First-principles data

tetragonal Ba1 Pd4 Si2 (space group P42/mnm) | r²SCAN | hyperbolic bandwidth 0.00 eV | interband ε_2 averaged over 800–2500 nm 35
hexagonal B1 Bi1 Hf2 (space group P63/mmc) | r²SCAN | hyperbolic bandwidth 0.00 eV | interband ε_2 averaged over 800–2500 nm 26
monoclinic Mg3 Sr4 Zn2 (space group C2/m) | r²SCAN | hyperbolic bandwidth 0.00 eV | interband ε_2 averaged over 800–2500 nm 39
monoclinic Bi1 S3 Sc6 Se2 (space group C2/m) | r²SCAN | hyperbolic bandwidth 0.51 eV | interband ε_2 averaged over 800–2500 nm 20
Ti3AsN (space group Cmcm) | r²SCAN | hyperbolic bandwidth 0.00 eV | interband ε_2 averaged over 800–2500 nm 42
hexagonal C2 Ge1 Sn1 Ta4 (space group P-6m2) | r²SCAN | hyperbolic bandwidth 0.00 eV | interband ε_2 averaged over 800–2500 nm 42
tetragonal Cu2 O4 S2 Sb2 Y1 (space group I4/mmm) | r2SCAN+rVV10 | hyperbolic bandwidth 0.63 eV | interband ε_2 averaged over 800–2500 nm 1.3
orthorhombic Au3 La4 Rh1 (space group Pmm2) | r²SCAN | hyperbolic bandwidth 0.00 eV | interband ε_2 averaged over 800–2500 nm 34
tetragonal Al2 In1 La2 (space group P4/mbm) | r²SCAN | hyperbolic bandwidth 0.00 eV | interband ε_2 averaged over 800–2500 nm 37
orthorhombic Cu5 Ir1 Zn6 (space group Cmmm) | r²SCAN | hyperbolic bandwidth 0.00 eV | interband ε_2 averaged over 800–2500 nm 57
tetragonal Ag1 Pd12 Ti3 (space group P4/mmm) | r²SCAN | hyperbolic bandwidth 0.00 eV | interband ε_2 averaged over 800–2500 nm 32
monoclinic Ga3 Ir1 Mg1 (space group P21/m) | r²SCAN | hyperbolic bandwidth 0.00 eV | interband ε_2 averaged over 800–2500 nm 41
trigonal Ag1 Br6 Sb1 Tl1 (space group P-31c) | r2SCAN+rVV10 | hyperbolic bandwidth 0.00 eV | interband ε_2 averaged over 800–2500 nm 4.4
tetragonal Al1 Mg2 Rh5 Si2 (space group P4/mbm) | r²SCAN | hyperbolic bandwidth 0.00 eV | interband ε_2 averaged over 800–2500 nm 37
orthorhombic Ag5 In2 Mg2 (space group Amm2) | r²SCAN | hyperbolic bandwidth 0.00 eV | interband ε_2 averaged over 800–2500 nm 27
tetragonal Ag3 Al4 Au1 Y2 (space group P-4m2) | r²SCAN | hyperbolic bandwidth 0.00 eV | interband ε_2 averaged over 800–2500 nm 29
La4Pt3Si (space group Pmm2) | r²SCAN | hyperbolic bandwidth 0.00 eV | interband ε_2 averaged over 800–2500 nm 29
hexagonal Cd1 Cu1 Pr1 (space group P-62m) | r²SCAN | hyperbolic bandwidth 0.00 eV | interband ε_2 averaged over 800–2500 nm 38
monoclinic Mg2 Rh2 Zn3 (space group C2/m) | r²SCAN | hyperbolic bandwidth 0.00 eV | interband ε_2 averaged over 800–2500 nm 37
rhombohedral Ga4 Ni1 Ru2 Y1 (space group R-3m) | r²SCAN | hyperbolic bandwidth 0.00 eV | interband ε_2 averaged over 800–2500 nm 33
tetragonal Au2 Ga1 Sc2 (space group P4/mbm) | r²SCAN | hyperbolic bandwidth 0.00 eV | interband ε_2 averaged over 800–2500 nm 39
tetragonal Ba1 Ca1 Mg1 (space group P4/nmm) | r²SCAN | hyperbolic bandwidth 0.00 eV | interband ε_2 averaged over 800–2500 nm 30
monoclinic Ga5 Mg4 (space group C2/m) | r²SCAN | hyperbolic bandwidth 0.00 eV | interband ε_2 averaged over 800–2500 nm 63
orthorhombic Ba1 Pd1 Zn3 (space group Cmcm) | r²SCAN | hyperbolic bandwidth 0.00 eV | interband ε_2 averaged over 800–2500 nm 40
orthorhombic Li2 Mg1 S4 Sb1 (space group Imma) | r²SCAN | hyperbolic bandwidth 0.00 eV | interband ε_2 averaged over 800–2500 nm 0.52
monoclinic Cu3 Ni1 Y3 (space group C2/m) | r²SCAN | hyperbolic bandwidth 0.00 eV | interband ε_2 averaged over 800–2500 nm 40
orthorhombic Ir1 Ni2 Zn1 (space group Cmmm) | r²SCAN | hyperbolic bandwidth 0.00 eV | interband ε_2 averaged over 800–2500 nm 47
orthorhombic La4 Te3 Zn1 (space group Cmmm) | r2SCAN+rVV10 | hyperbolic bandwidth 0.00 eV | interband ε_2 averaged over 800–2500 nm 24
tetragonal Al1 Au4 Sr2 Zn3 (space group P-4m2) | r²SCAN | hyperbolic bandwidth 0.00 eV | interband ε_2 averaged over 800–2500 nm 47
tetragonal La2 Pt3 Rh1 Sn4 (space group P-4m2) | r²SCAN | hyperbolic bandwidth 0.00 eV | interband ε_2 averaged over 800–2500 nm 32
tetragonal In5 Pd1 Rh4 (space group P4/mmm) | r²SCAN | hyperbolic bandwidth 0.00 eV | interband ε_2 averaged over 800–2500 nm 27
monoclinic Ir2 Mg8 Zn1 (space group C2/m) | r²SCAN | hyperbolic bandwidth 0.00 eV | interband ε_2 averaged over 800–2500 nm 44